DFT results

formula	symmetry	functional	result
SnGe2C2	R3m	PBE	mass density 6.041 g cm⁻³; mean distance to the closest neighbouring atom 2.140 angstrom; lattice constant a 3.099 angstrom; c 57.10 angstrom; ⟨d⟩ from the C site to its 4 NNs 1.902 angstrom
tetragonal ordered SrTi0.5Zr0.5O3	No. 87	PBEsol	mass density 5.340 g cm⁻³; mean distance to the closest neighbouring atom 2.099 angstrom; lattice constant a 5.619 angstrom; c 8.085 angstrom; ⟨d⟩ from the Zr site to its 6 NNs 2.078 angstrom
AlB2P3	R32	PBE	mass density 2.195 g cm⁻³; mean distance to the closest neighbouring atom 1.947 angstrom; lattice constant a 5.801 angstrom; c 22.04 angstrom; average P-site bond length (first coordination sphere) 1.909 angstrom
trigonal Ag3Al7Co4	No. 156	PBE	mass density 6.114 g cm⁻³; mean distance to the closest neighbouring atom 2.536 angstrom; lattice constant a 2.825 angstrom; c 29.40 angstrom; ⟨d⟩ from the Ag site to its 12 NNs 2.836 angstrom